Computed values

With r²SCAN+rVV10, we obtain for a tetragonal Cu2MgGeTe4(001) slab (I-42m, #121) (remark: may be polar) a γ_surf of 0.91 J m-2. Calculations on orthorhombic CaAg2Al (Pnma, #62) with DFT-r2SCAN yield a total magnetic moment per atom of 0.00 Bohr magnetons per atom. Calculations on awaruite (FeNi3) with phonons alone in PBEsol, with the spins held in order, at 300 K yield a phonon-limited electron mean free path at 300 K of 66.3 nm and a resistivity due to electron-phonon scattering at 300 K of 2.05 μΩ-cm. Calculations on Lu2(CN2)3 (R-3c) with DFT-r2SCAN yield a Debye average elastic wave velocity (vm) of 2.47 km/s, a maximum speed of sound in any direction of 8.27 km/s, a minimum sound velocity over all directions of 1.78 km/s, an acoustic impedance Z (polycrystal) of 23.7 MRayl and a Cahill's glass limit of the phonon thermal conductivity at 300 K of 0.81 W/(m·K). With DFT-r2SCAN, we obtain for monoclinic Pb2WO5 (C2/m, #12) an atomic volume of 17.6 A^3/atom. With Meep, on r²SCAN, we obtain for SrRh2B2 (Fddd) a wire-grid polarization extinction ratio (PER) at 365 nm of 21.7 dB and a wire grid polariser transmission at 365 nm of 65 %. Calculations on rhombohedral Rh4Sn3As (R3, #146) with DFT-r2SCAN yield an elastic shear modulus of 42 GPa and a Young modulus of 110 GPa. With a fit to the RPA's screening (on r²SCAN's bands), we obtain for CsPaO3 (Pm-3m) a screening parameter of 1.38 Å⁻¹.